Ru_2 cluster on H-terminated 4H-SiC(0001) (one H per top-layer Si atom), lowest-energy configuration found, surface reaction allowed; r²SCAN+rVV10 (remark: this method missed its lab check; it reacts with the surface, and a lower structure may well be missing); E$_{b}$/n relative to isolated adatoms (positive = attractive): 0.56 eV
the reaction MoO2I2* → MoO2I* + I* on Mo(321) precovered with 10.8 O per nm², 1.11 nm² cell; harmonic transition-state theory on r²SCAN+rVV10//rev-vdW-DF2 (remark: the same calculation in rev-vdW-DF2 missed its lab check on clean surfaces' barriers; the layer rearranges into a higher form than its reference, and a lower one may exist; it may split as it lands; may be too fast, as any rise to the separated fragments isn't counted); log10 k$_{fwd}$ (s⁻¹) at 200 °C: 7.5; log10 k$_{fwd}$ (s⁻¹) at 300 °C: 8.4; log10 k$_{fwd}$ (s⁻¹) at 400 °C: 9.0
amorphous oxide of In and Ga in the atomic ratio 1:1, Ga atom (bonded to 5 O; 3.94 Å from the defect) at an O vacancy with one H 3.2 Å away (charge -1; as H on metal; the missing O was bonded to 1 In and 2 Ga; the metals nearest to the vacant site are In at 1.7 Å, Ga at 1.7 Å, Ga at 2.2 Å, Ga at 2.6 Å and Ga at 3.5 Å); LAK on r²SCAN geometries (remark: such values missed their lab check; a learned potential made the glass; metals trap two of the electrons, and in HSE06 such forms are almost never as stable as charge +1; includes a lasting rearrangement of the glass); C_Q (e²qQ/h) of ⁷¹Ga: 6.0 MHz
Rh in Fm$\bar{3}$m, cubic, substitutional Pt (Rh site) at the 1/2⟨110⟩ dislocation of edge character, 1/2⟨110⟩(111) slip system, dislocation line along ⟨112⟩, one defect every 9.3 Å along the dislocation; r²SCAN on PBEsol geometries (remark: this method missed its lab check in other metals); binding energy to the dislocation (positive = attractive): 0.13 eV